DFT-PBEsol gives Cu_3/Si(100)-(2×1) with each dimer capped by one OH and one H, all OH groups lying along one side of the row (most stable cluster geometry obtained, surface reaction not included) (remark: the same calculation in r2SCAN+rVV10 missed its lab check; an atom lies within the surface; rests on an intact structure that is metastable against reacting with the surface; the flat form isn't level) an energy per metal atom referenced to the bulk phase of the metal of 1.22 eV and an E$_b$ = (E$_{slab}$ + n E$_{atom}$ − E$_{cluster}$/slab)/n of 2.85 eV.

rev-vdW-DF2 gives In in place of one Ta atom in the top plane of the Ta(110) surface an In height above the topmost atoms of the clean surface of 0.35 Å, an off-site relaxation distance of indium of 0.35 Å, a d$_{min}$(In–Ta) of 3.01 Å, an AIM atomic charge q_In of -0.42 e and a largest atomic displacement in the host lattice of 0.13 Å.

transition-state theory on CCSD(T)//PBE0-D3(BJ) gives the gas-phase reaction InEt2(hmds) + NH3 → InEt2(NH2) + SiMe3(NHSiMe3) (hmds: bis(trimethylsilyl)amido) (remark: not checked against measurements; the saddle lies below the separated products; the barrier from the reactants' complex may be much higher) a log10 of the pseudo-first-order rate coefficient (s⁻¹) at 200 °C under 100 Pa of the co-reactant of 0.8, a log10 of the pseudo-first-order rate coefficient (s⁻¹) at 300 °C under 100 Pa of the co-reactant of 1.0 and a log10 of the pseudo-first-order rate coefficient (s⁻¹) at 400 °C under 100 Pa of the co-reactant of 1.1.

HSE06 ΔSCF on r2SCAN geometries predicts that melt-quenched amorphous InGaZnO$_4$ (quench rate 270 K/ps) (non-defective cell, melt-quench realization 3) (remark: such values missed their lab check; a learned potential made the glass) has an offset of the average oxygen 1s minus indium 3d binding-energy difference from the crystalline In$_2$O$_3$ value of 0.02 eV, an avg. O 1s − Ga 2p BE separation shift (sample minus β-Ga$_2$O$_3$ crystal) of -0.32 eV and an offset of the average oxygen 1s minus zinc 2p binding-energy difference from the crystalline ZnO value of -0.27 eV.

PBEsol ΔSCF on r2SCAN+rVV10 geometries predicts that a C atom (in C7H20NSi, which has no bond to the surface; bonded to 2 H, N and C; one of 2 alike) of reacted SiMe3(NEt2) (turned into C7H20NSi (with H from the slab, with no bond to the surface)) on amorphous SiO$_2$ surface with OH at an areal density of 4.1 nm⁻² (at a coverage of 0.69/nm²) (remark: its lab check passed, but had no case like this; one small patch, and a learned potential made the glass; the surface is metastable, as it has a lower form; other products may be lower) has a BE(C 1s) relative to E$_{vac}$ of the surface prior to adsorption (single-line experimental calibration) of 292.03 eV.

r2SCAN + T-matrix and Boltzmann transport gives a phosphorus substitutional on oxygen in monoclinic HfO$_2$ [No. 14] (O site with CN = 3, charge q = +5, P off-site after optimization, akin to a close interstitial–vacancy pair, carrier scattering excluded, defect conc. 1E20/cm³, directional avg.) (remark: this method missed its lab check on dopants that give free carriers; the defect's scattering is probably a little low; the host's anharmonic force constants fit less well than usual) a lattice thermal conductivity κ$_L$ at 300 K for a boundary mean free path of 20 nm of 4.02 W m⁻¹ K⁻¹, a lattice thermal conductivity κ$_L$ at 300 K for a boundary mean free path of 100 nm of 5.67 W m⁻¹ K⁻¹ and a lattice thermal conductivity κ$_L$ at 300 K for a boundary mean free path of 1000 nm of 7.69 W m⁻¹ K⁻¹.

r2SCAN+rVV10 predicts that wurtzite GaN doped with 33.3% In on the cation sites ((0001) film, -1% biaxial strain, one Ga$_{32}$In$_{16}$N$_{48}$ SQS, single-domain) has a clamped-ion term e33^(0) of -0.88 C/m², an internal-strain contribution to the piezoelectric constant e33 of 1.73 C/m² and a clamped-ion component C33 of the elastic tensor of 420 GPa.

r2SCAN + Kubo-Greenwood on PBEsol geometries gives Si lattice sites left vacant at random in TaSi$_2$ [No. 180] (9% of Si sites, equivalent to 5.8 per 100 total lattice sites, no thermal vibrations, isotropic average) (remark: not checked against measurements) a ρ$_{res}$ of 168 uOhm cm and a ratio of residual resistivity ρ$_0$ to defect content of 29 μΩ cm per % of sites.

rev-vdW-DF2 predicts that the dissociation of adsorbed HCOOH into adsorbed CHOH and O on Mo(321) (remark: this method missed its lab check) has an activation barrier relative to the adsorbed reactant of 0.40 eV and an apparent activation energy relative to the gas-phase reactant of -1.36 eV.

r2SCAN+rVV10//rev-vdW-DF2 gives the elementary step cyclo[CCHCHCHCHCH]* ⟶ cyclo[CCCHCHCHCH]* + H* on the Ru/Si-terminated (110) facet of RuSi in the CsCl structure (remark: the same calculation in rev-vdW-DF2 missed its lab check) an activation barrier relative to the adsorbed reactant of 1.01 eV.

rev-vdW-DF2 on r2SCAN+rVV10 geometries predicts that the reaction Si-O + H2O → Si-OH + H-O of one molecule with one Si-O bond in amorphous HfSiO4 (at one 1.65 Å bond picked for a low transition state, with the attacked Si bonded to 4 O, and the leaving O to 1 Si and 2 Hf at angles of 102° and 127° to the bond) (remark: not checked against measurements; a learned potential made the glass; other bonds change too; the search is unsure in glasses with a metal) has a relative energy ΔE of the reactant complex (free gas + empty glass = 0) of -0.58 eV.

DFT (r2SCAN) gives P42/nmc-phase Hf$_{0.5}$Zr$_{0.5}$O$_2$ with 3.12% Y and 3.12% Gd cation substitution, compensated by vacancies on 1.56% of the O sites (fully relaxed Hf$_{15}$Zr$_{15}$YGdO$_{63}$ supercell, one special quasi-random structure) (remark: not checked against measurements) a shortest edge length of the pseudo-cubic unit cell of 5.095 Å, a second-longest pseudocubic lattice parameter of 5.104 Å and a largest pseudocubic lattice parameter of 5.195 Å.

ωB97M(2)//PBE0-D3(BJ) gives the gas-phase reaction SiMe3(NHiPr) → SiMe3 + NHiPr (remark: not checked against measurements) a bond dissociation enthalpy, ΔH_298 of 435.5 kJ mol⁻¹.

rev-vdW-DF2 gives Si in place of one Ti atom 1.0 Å below the Si-terminated C49-TiSi2(021) surface (axes a < c < b) (remark: this method missed its lab check on pure metals; the real surface would probably be partly covered by its own adatoms) a formation energy of substitutional Si on the Ti site (referenced to the elemental solids) of 2.72 eV.

r2SCAN on HSE06 geometries predicts that a complex of the gallium vacancy and the fluorine interstitial in GaN (charge +1, spin 3/2, about C3v symmetry, nucleus: F with 1 N at 1.46 Å, part of the defect, 2.58 Å from the atom with the most spin) (remark: a state with opposed spins is lower; the ground state is unsure) has a Voronoi spin population of the atom of 0.072 electrons.

DFT (r2SCAN) gives an N vacancy in a stack of orthorhombic Hf0.5Zr0.5O2 between TiN(111) electrodes (6-fold Ti-coordinated site in the electrode, 3.5 Å from interface 1, 6.3×10¹³ cm⁻²) (remark: one site in one model) a shortest cross-vacancy Ti-Ti distance of 3.09 Å.

ωB97M-V//ωB97X-D3(BJ) gives gaseous WS (name: tungsten monosulfide) (remark: not checked against measurements; includes a large, rough spin-orbit shift; a ground state's spin is unsure) an ionization energy without geometry relaxation of 7.65 eV and an ionization energy (adiabatic) of 7.64 eV.

RPBE//rev-vdW-DF2 predicts that the reaction Ru(Me-amd)2* → Ru(Me-amd)* + Me-amd* on Ru(10-15) (Me-amd: N,N'-dimethylacetamidinate) (remark: the barrier may be too low, as DFT didn't follow the whole path; the barrier may be far too high, as the path may not begin at the reactant's lowest pose) has an activation barrier relative to the adsorbed reactant of 0.03 eV.

r2SCAN-D4/SMD//B3LYP-D4 predicts that the aqueous cleavage of the Sn-O bond of Sn(OH)3-OSn(OH)3 (a cluster model of SnO2) by acid hydrolysis with H3O⁺ (4 further explicit waters, etchant at 1 mol/L, hydrolysis) (remark: this method missed its lab check; the metal has fewer neighbors than in many solids, so may react far more easily than its film; the metal may hold too few waters; ωB97M-V's barriers on metals are below measured ones; forms with a further bridge, which can be much lower, were left out) has a ΔG‡ at 25 °C (maximum rise in G from the reactants or any prior minimum) of 44.8 kJ mol⁻¹ and a log10 of the per-bond transition state theory rate in s⁻¹ at 25 °C in 1 M etchant of 4.9.

DFT (r2SCAN) gives an In atom (bonded to 6 O at 2.11 to 2.32 Å) in amorphous In-Ga oxide (In:Ga = 2:1) (defect-free, quenched sample 2) (remark: such values missed their lab check, which had only other elements; a learned potential made the glass) a C_Q(¹¹⁵In) of -171 MHz and an asymmetry parameter η of the electric field gradient tensor of 0.43.

DFT (LDA) predicts that wurtzite AlN co-doped with Ga (8.33% of cation sites) and Gd (8.33% of cation sites) (fully relaxed Al$_{40}$Ga$_4$Gd$_4$N$_{48}$ supercell, one special quasi-random structure) has a static k value perpendicular to the c-axis at fixed strain of 9.11 and a static dielectric constant along c at fixed strain of 10.65.

HSE06 (partly with r2SCAN force constants) + T-matrix and Boltzmann transport gives the silicon interstitial in InP (1E20 defects/cc, defect charge +2, free-carrier scattering off) (remark: the same calculation in r2SCAN missed its lab check on dopants that give free carriers; the defect's scattering is probably a little low) a κ$_L$ (300 K, massless defect, IFC perturbation only) of 29.7 W m⁻¹ K⁻¹.

DD-PBE0 gives O_i defect in amorphous In-Ga oxide, cation ratio In:Ga = 1:2 (site geometry at q = 0: peroxide, O(1)–Ga 1.91, 1.94 Å, O(2)–Ga 1.99, 2.03 Å, E$_F$ = E$_C$, ½O$_2$ reference) (remark: a learned potential made the glass; not checked against measurements, and a related check on crystals missed; a single hole may be bound too weakly; one site in one model) an energy of formation for charge state -1 of 0.10 eV.

RPBE//rev-vdW-DF2 predicts that the reaction 1/2 [RhCl(CO)2]2(g) + 1/4 N2H4(g) → Rh(s) + 2 CO(g) + 1/4 N2(g) + HCl(g) (remark: this method missed its lab check, putting depositions too far uphill) has an E$_{elec}$(products) − E$_{elec}$(reactants) of 1.56 eV, a reaction free energy at 200 °C with each gas at 1 bar of -0.32 eV, a reaction free energy at 300 °C with each gas at 1 bar of -0.66 eV and a reaction free energy at 400 °C with each gas at 1 bar of -1.00 eV.